Computed values

## SiO2(101) (α-cristobalite, 4.9 OCH3 nm⁻²), C atom (in C2H5S; bonded to 2 H, C and S) of reacted EtSH (split into C3H8S (with CH3 from the slab, with no bond to the surface) and H (on O)), coverage 0.61 × 10¹⁴ cm⁻²
r²SCAN+rVV10 results
remark: other products may be lower
d(C–H): 1.09 Å
d(C–C): 1.52 Å
d(C–S): 1.82 Å
vertical offset Δz from the highest non-H atom of the pre-adsorption surface: 1.0 Å

## bare Cu(111), C atom (in CH3; bonded to 3 H, and to 3 Cu of the surface; one of 2 alike) of the adsorbed product of the step AlMe* → Al* + Me* (earlier: AlMe3 monomer dissociates at its bond to Me, then the fragment gives Me to the face), coverage 1.14 per nm²
r²SCAN+rVV10 results
remark: the product may have lower forms
d(C–H): 1.10 Å
shortest C–Cu bond length to the surface: 2.19 Å
maximum C–Cu bond distance to the substrate: 2.22 Å
vertical offset Δz from the highest non-H atom of the pre-adsorption surface: 1.7 Å

## bare (100) face of diamond, reconstructed 2×1 with symmetric dimers, surface C atom (bonded to H and 3 C; 0.1 Å above the adsorbate-free surface's top heavy atom) beside reacted Hf(NMe2)4 (split into C8H23HfN4 (on C) and H (on C)), coverage 0.99 × 10¹⁴ cm⁻²
r²SCAN+rVV10 results
remark: other products may be lower
d(C–H): 1.09 Å
shortest C–C bond: 1.53 Å
longest C–C bond: 1.61 Å

## amorphous InGaZnO4 with 6.9 OH per nm², C atom (in C12H33N4Zr; bonded to 3 H and C; one of 4 alike) of reacted Zr(NEtMe)4 (turned into C12H33N4Zr (with H from the slab, on Ga and O)), coverage 0.43 per nm²
r²SCAN+rVV10 results
remark: one small patch, and a learned potential made the glass; the surface is metastable, as it has a lower form; other products may be lower
d(C–H): 1.09 Å
d(C–C): 1.53 Å
vertical offset Δz from the highest non-H atom of the pre-adsorption surface: 4.6 Å